[DFT-PBEsol] Cr2C in No. 140: density of states within about 0.4 eV of the Fermi level = 0.872 states/eV per atom
[r2SCAN+D3(BJ)-ATM] monoclinic ZrO2 (110) surface, 10.9 Å film: surface energy = 1.63 J/m2 [experiment: ZrO2 (monoclinic, P21/c): mean surface energy = 3.4 J/m² (surface enthalpy, anhydrous surface, averaged over facets, calorimetry on nanoparticles)]
[HISS] Ti3Zn2O in P4132, (001) surface, 5.1 Å film: density of states within about 0.2 eV of the Fermi level = 0.385 states/eV per atom
[DFT-HSE06] tialite (Al2TiO5): computed band gap = 4.71 eV
[TM] Ti4Si2CdSb5 in No. 5, close pair: density of states within about 0.4 eV of the Fermi level = 0.575 states/eV per atom
[BLYP] Nb3Te in No. 223: density of states within about 0.4 eV of the Fermi level = 0.611 states/eV per atom
[DFT-HSE06] wurtzite CdSe: computed widest gap near the Fermi level = 1.530 eV, computed gap between filled and empty levels = 1.530 eV [experiment: band gap = 1.7 eV (300 K)]
[DFT-PBEsol] Sc4TiSb5 in No. 139: elastic constant C33 = 181.7 GPa, elastic constant C44 = 22.93 GPa, Poisson's ratio (Hill average) = 0.284, longitudinal speed of sound in a polycrystal = 4.668 km/s, transverse speed of sound in a polycrystal = 2.563 km/s, elastic Debye temperature = 296.2 K